First-principles data

Crystal  Space group  Case  Method  Result
rhombohedral Ti2CoNiSi2 (titanium cobalt nickel silicide)  R3m, #160  -  vdW-DF-cx  density of states within about 0.2 eV of the Fermi energy 0.684 states/eV per atom
cubic Ba3BiO (barium bismuth oxide)  Pm-3m, #221  +2% biaxial strain in the (111) plane  DFT-PBEsol  density of states within about 0.2 eV of the Fermi energy 0.531 states/eV per atom; elastic strain energy 5.422 meV atom⁻¹; ⟨σ∥⟩ (tension positive) 1.444 GPa
trigonal AlSiSb  P-3m1, #164  -  DFT-r2SCAN  density of states within about 0.2 eV of the Fermi energy 0.035 states/eV per atom
tetragonal intermetallic HfPdCu  I4mm, #107  -1.5% biaxial strain in the (110) plane  HISS  density of states within about 0.2 eV of the Fermi energy 0.259 states/eV per atom; mean Fermi velocity ⟨vF⟩ 7.063 10⁵ m/s; elastic strain energy 8.647 meV atom⁻¹; ⟨σ∥⟩ (tension positive) -5.994 GPa
orthorhombic intermetallic La3Cu  Cmcm, #63  -  DFT (LDA)  density of states within about 0.2 eV of the Fermi energy 1.245 states/eV per atom
Nb2Si3C5  I-4m2  -3.6% biaxial strain in the (001) plane  DFT-PBEsol  density of states within about 0.2 eV of the Fermi energy 0.285 states/eV per atom; elastic strain energy 33.81 meV atom⁻¹; ⟨σ∥⟩ (tension positive) -13.27 GPa
trigonal intermetallic Ir2Pt7  P-31m, #162  -  BLYP  density of states within about 0.2 eV of the Fermi energy 1.643 states/eV per atom
tetragonal intermetallic Fe2AuPdNi4  P4/mmm, #123  -  DFT-PBEsol  density of states within about 0.2 eV of the Fermi energy 1.004 states/eV per atom; degree of spin polarisation around EF -69.50 %; maximum local spin moment 3.015 Bohr magnetons; magneto-crystalline anisotropy energy per atom (positive values indicate an easy axis) -0.027 meV atom⁻¹; magneto-crystalline anisotropy energy (MAE) per volume (positive values favour an easy axis) -0.363 MJ/m³; orbital moment of the most magnetic element 0.063 Bohr magnetons
trigonal AlGa3AsSb3  P3m1, #156  +2% biaxial strain in the (0001) plane  DFT-PBEsol  density of states within about 0.2 eV of the Fermi energy 0.047 states/eV per atom; elastic strain energy 7.739 meV atom⁻¹; ⟨σ∥⟩ (tension positive) 2.292 GPa
monoclinic PbSi4C4Sn  Cm, #8  on the lattice of GeSi4C4Sn  DFT-r2SCAN  density of states within about 0.2 eV of the Fermi energy 0.140 states/eV per atom
CoIn2  Fm-3m  on the lattice of PdIn2  LDA+SOC  density of states within about 0.2 eV of the Fermi energy 0.911 states/eV per atom; maximum local spin moment 0.001 Bohr magnetons
Pd4Cd3Al  I4/mmm  -  WC  density of states within about 0.2 eV of the Fermi energy 0.386 states/eV per atom
rhombohedral intermetallic Ru6Co  R-3m, #166  at 1.5 GPa  DFT-HSE06  density of states within about 0.2 eV of the Fermi energy 0.534 states/eV per atom; degree of spin polarisation around EF -12.97 %; maximum local spin moment 2.326 Bohr magnetons
orthorhombic intermetallic ZnGa3  Cmmm, #65  -  DFT-r2SCAN  density of states within about 0.2 eV of the Fermi energy 0.307 states/eV per atom; mean Fermi velocity ⟨vF⟩ 13.43 10⁵ m/s
rhombohedral CuNbSe3 (copper niobium selenide)  R-3, #148  -  DFT-r2SCAN  density of states within about 0.2 eV of the Fermi energy 0.281 states/eV per atom
orthorhombic TaTi2C (tantalum titanium carbide)  Cmmm, #65  -  DFT-r2SCAN  density of states within about 0.2 eV of the Fermi energy 0.692 states/eV per atom; mean Fermi velocity ⟨vF⟩ 2.716 10⁵ m/s
tetragonal intermetallic Zr5MnRh4  P4/mmm, #123  on the lattice of Ti5MnRh4  DFT-r2SCAN  density of states within about 0.2 eV of the Fermi energy 0.657 states/eV per atom
trigonal intermetallic Y2Pt4InGa  P-3m1, #164  -  OFR2  density of states within about 0.2 eV of the Fermi energy 0.514 states/eV per atom
tetragonal intermetallic RuCuAl3  I4mm, #107  +2.25% shear strain between [110] and [001]  DFT-r2SCAN  density of states within about 0.2 eV of the Fermi energy 0.229 states/eV per atom; elastic strain energy 2.442 meV atom⁻¹; shearing stress (τ) 2.566 GPa
monoclinic intermetallic Ag5Ni3  P2/m, #10  -  r2SCAN+rVV10  density of states within about 0.2 eV of the Fermi energy 0.671 states/eV per atom
rhombohedral TaV2MoO6 (tantalum vanadium molybdenum oxide)  R3, #146  +1.6% biaxial strain in the (0001) plane  DFT-PBEsol  density of states within about 0.2 eV of the Fermi energy 0.440 states/eV per atom; degree of spin polarisation around EF 73.94 %; maximum local spin moment 1.373 Bohr magnetons
ZrSnPtSe6  P3m1  +3% biaxial strain in the (0001) plane, other dimensions held  rVV10  density of states within about 0.2 eV of the Fermi energy 0.162 states/eV per atom; elastic strain energy 19.28 meV atom⁻¹; ⟨σ∥⟩ (tension positive) 3.842 GPa
orthorhombic intermetallic Fe4Co2PtNi3  Amm2, #38  -  DFT-PBEsol  density of states within about 0.2 eV of the Fermi energy 0.800 states/eV per atom; degree of spin polarisation around EF -40.39 %; maximum local spin moment 2.715 Bohr magnetons
tetragonal intermetallic Mn2Fe3Co2Ni3  P4/mmm, #123  -  DFT-PBEsol  density of states within about 0.2 eV of the Fermi energy 1.027 states/eV per atom; degree of spin polarisation around EF 14.13 %; maximum local spin moment 2.380 Bohr magnetons